First-principles data

According to WC, the (010) monoclinic CuInSTe surface in Cc (film thickness 12.4 Å) (remark: doubtful: it includes the strain energy of another functional's geometry) has a surface formation energy of 0.41 J/m².

According to r2SCAN+SOC, Cu substituting for Au (14-fold site) in CaNi4Au8 in C2/m (1 in 16) has a DOS within ~0.4 eV of E_F of 0.729 states/eV per atom.

At the HSE06 hybrid DFT level, the (11-20) surface of PbSnSe2 in R-3m (4.3 Å film) shows an IP of 5.03 eV.

According to r2SCAN+D3(BJ), tellurium at the selenium position (Te_Se) (site 2 of 2) in trigonal Ti₃S₄Se₂ in P3m1 (on 1 of 8 sublattice sites) has a DOS within ~0.4 eV of E_F of 0.257 states/eV per atom.

According to DFT (PBEsol), sulfur at the nitrogen position (S_N) in hexagonal Sc₄InGaN₂ in P6̄m2 (on 1 of 8 sublattice sites) has a DOS within ~0.4 eV of E_F of 0.506 states/eV per atom.

According to SG4, orthorhombic YNiCu in Pmma has a DOS within ~0.4 eV of E_F of 0.689 states/eV per atom.

According to rev-vdW-DF2, scandium at the indium position (Sc_In) in chalcopyrite silver indium sulfide in I4̄2d (on 1 of 8 sublattice sites) has a computed maximum gap around the Fermi energy of 0.538 eV and a computed energy separation between the highest filled and lowest empty states of 0.538 eV. Experiment gives undoped AgInS2 (chalcopyrite, I-42d) a band gap of 1.9 eV (direct, at unspecified low temperature, electroreflectance).

At the AM05 level, platinum at the nickel position (Pt_Ni) in rhombohedral Ni₂AgSn₄ in R3̄m (on 1 of 8 sublattice sites) (remark: doubtful: it includes the strain energy of another functional's geometry) shows a substitution energy of -0.60 eV.

According to HSE06+D3, an isolated sheet of orthorhombic InGaS₂Se in Cmc2₁ (number of layers: 2) has a computed lowest direct bandgap of 2.812 eV.

At the PET-OMat-S (machine-learned potential) level, orthorhombic Ag₂₅Ge₂ in Immm (two dopants in close proximity) shows a pair interaction energy E_int (negative values indicate attraction) of 0.028 eV.

At the HSE06 hybrid DFT level, zirconium at the titanium position (Zr_Ti) (site 2 of 2) in orthorhombic Ti₃NTe in Cmcm (on 1 of 18 sublattice sites) shows a DOS within ~0.4 eV of E_F of 0.510 states/eV per atom.

At the DFT-LDA level, the (010) monoclinic YO₂ surface in C2/m (film thickness 7.4 Å) shows an IP of 4.35 eV.

According to BEEF-vdW, a neutral gallium antisite on the silver site (Ga_Ag) in tetragonal SrAg₂GaSn in I4mm (25-atom simulation cell) has a DOS within ~0.4 eV of E_F of 0.395 states/eV per atom.

At the DFT (PBEsol) level, the (110) tetragonal LaZrPd₂ surface in P4/mmm (film thickness 4.7 Å) shows a computed energy gap of 0.00 eV.

At the HSE06 hybrid DFT level, a neutral cobalt interstitial (Coᵢ) in trigonal BaOsCoO₆ in P312 (27-atom supercell, elemental reference states) (remark: doubtful: it includes the strain energy of another functional's geometry) shows a defect formation energy of -2.44 eV.

At the r2SCAN+D3(BJ) level, a sheet of Ta2ReS5Se in Cm (2 layers) shows a ⟨d_NN⟩ of 2.422 angstrom, a thickness excluding van der Waals radii of 9.442 angstrom and a mean spacing of neighbouring layers of 6.178 angstrom.